[HSE] Rh3Ga in Fmmm: volume per atom = 13.6 Å³/atom
[HSE06+D3(BJ)] HfSn2Se6 (hafnium tin selenide) in #164: volume per atom = 24.4 Å³/atom
[SevenNet-l3i5 (machine-learned potential)] Zr4Fe4AlGa in C2/m: volume per atom = 16.2 Å³/atom
[r²SCAN] KBaSb (potassium barium antimonide) in #216: volume per atom = 46.8 Å³/atom